Q: What does r2SCAN meta-GGA give for CrVO4 in Cmmm?
A: The density is 4.82 g/cm³, the energy above competing phases is 69 meV/atom, the cohesive energy is 5.68 eV/atom and the states at Fermi level is 0.33 per eV per atom.

Q: What does r2SCAN+rVV10 give for ferroelectric KDA?
A: The volume is 12.7 Å³ per atom.

Q: What does r2SCAN meta-GGA give for Fe4 Lu1 Si2 in Cmmm?
A: The largest atomic moment is 2.45 μB, the magnetisation is 1.05 T, the size of the spin polarisation at Fermi level is 44 % and the lead of parallel spins over the best other order is 9 meV per magnetic atom.

Q: What does r2SCAN+rVV10 give for F2 O2 Rb1 Ru1 in P4/mmm?
A: The calculated band gap is 0.00 eV.

Q: What does DFT (PBE) give for Ga1 Ni9 in P4/m?
A: The density is 8.92 g/cm³, the energy above competing phases is 14 meV/atom, the cohesive energy is 4.64 eV/atom and the states at Fermi level is 1.60 per eV per atom.

Q: What does r2SCAN meta-GGA give for Ag3 F13 Rb3 in P1 (remark: the magnetic order is undecided)?
A: The largest atomic moment is 0.39 μB, the magnetisation is 0.03 T and the lead of parallel spins over the best other order is 0.0 meV per magnetic atom.

Q: What does HSE06 hybrid DFT give for Rb3LaV2O8 in P-3m1?
A: The calculated band gap is 5.06 eV.

Q: What does r2SCAN meta-GGA give for K1 Li1 Se1 in P4/nmm?
A: The net magnetic moment is 0.00 μB per atom.